DFT results

Q: What does r2SCAN+rVV10 give for monoclinic C$_{27}$H$_{18}$Br$_{2}$ (space group #5)?
A: The effective mass of electrons is 7.80 mₑ.

Q: What does r2SCAN meta-GGA give for orthorhombic SrMn$_{2}$S$_{4}$ (space group #43)?
A: The effective mass of electrons is 0.54 mₑ.

Task: estimate the r2SCAN+rVV10 result for tetragonal K$_{2}$BaBiH (space group #123).
Answer: effective mass of electrons 0.43 mₑ

Task: estimate the r2SCAN meta-GGA result for monoclinic K$_{3}$OsO$_{4}$(OH)$_{2}$ (space group #11).
Answer: effective mass of electrons 24.00 mₑ

Q: What does r2SCAN+rVV10 give for tetragonal SrMgCl$_{4}$ (space group #88)?
A: The effective mass of electrons is 0.40 mₑ.

Task: estimate the r2SCAN meta-GGA result for monoclinic Rb$_{3}$IrF$_{6}$ (space group #12).
Answer: effective mass of electrons 4.50 mₑ

Task: estimate the r2SCAN meta-GGA result for rhombohedral LaSb$_{5}$O$_{12}$ (space group #166).
Answer: effective mass of electrons 1.50 mₑ

Task: estimate the r2SCAN+rVV10 result for monoclinic CsPu$_{2}$Br$_{6}$ (space group #12).
Answer: effective mass of electrons 23.00 mₑ

Q: What does r2SCAN meta-GGA give for rhombohedral Na$_{4}$Er$_{3}$InO$_{8}$ (space group #166)?
A: The effective mass of electrons is 0.38 mₑ.

Task: estimate the r2SCAN meta-GGA result for hexagonal Y$_{2}$O$_{2}$(CN$_{2}$) (yttrium dioxymonocyanamide) (space group #194).
Answer: effective mass of electrons 0.83 mₑ

Q: What does r2SCAN meta-GGA give for trigonal SrGe$_{4}$O$_{9}$ (space group #150)?
A: The effective mass of electrons is 0.39 mₑ.

Q: What does r2SCAN+rVV10 give for triclinic TlZnBr$_{3}$ (space group #1)?
A: The effective mass of electrons is 0.63 mₑ.

Task: estimate the r2SCAN+rVV10 result for monoclinic In$_{2}$PaBr$_{4}$Cl$_{2}$ (space group #12).
Answer: effective mass of electrons 6.40 mₑ

Q: What does r2SCAN meta-GGA give for triclinic SrCuZn(PO$_{4}$)$_{2}$ (space group #2)?
A: The effective mass of electrons is 28.00 mₑ.

Task: estimate the r2SCAN+U result for rhombohedral TlFe(SO$_{4}$)$_{2}$ (space group #148).
Answer: effective mass of electrons 14.00 mₑ

Q: What does r2SCAN+U give for triclinic KNiH$_{9}$C$_{2}$O$_{10}$ (space group #2)?
A: The effective mass of electrons is 15.00 mₑ.